Calculated properties

amorphous InGaZnO4 of low density (5.53 g/cm³), O atom (neighbours Ga at 1.82 Å (which has 4 O), Zn at 1.96 Å (4 O), In at 2.05 Å (5 O); 3.49 Å from the defect) at an O vacancy holding one H (charge +1; as H on metal; the missing O was bonded to 1 Ga and 2 Zn; nearest metals Ga at 1.7 Å, Zn at 1.8 Å, Zn at 2.4 Å, Zn at 3.3 Å and Zn at 3.4 Å) by r²SCAN ΔSCF (remark: not checked against measurements; a learned potential made the glass; without the cell's charged background, about 0.2 eV higher per unit of positive charge) => core-level O 1s binding-energy shift (relative to its element's mean in the defect-free film) -0.01 eV